First-principles data

Crystal  Symmetry  Functional  Result
BaAg$_2$SiSe$_2$S$_2$  #5  r2SCAN+rVV10  field gradient Vzz (Si) 1.02 ×10²¹ V/m²; field gradient's asymmetry (Si) 0.47; field gradient Vzz (Se) 22.0 ×10²¹ V/m²; field gradient's asymmetry (Se) 0.85; field gradient Vzz (S) 9.44 ×10²¹ V/m²; field gradient's asymmetry (S) 0.83
NiCoV$_4$O$_{12}$  #1  r2SCAN+U  field gradient Vzz (Ni) 1.86 ×10²¹ V/m²; field gradient's asymmetry (Ni) 0.06; quadrupole coupling size (Ni) 7.29 MHz; highest NQR line (Ni) 3.65 MHz; field gradient Vzz (Co) 8.69 ×10²¹ V/m²; field gradient's asymmetry (Co) 0.27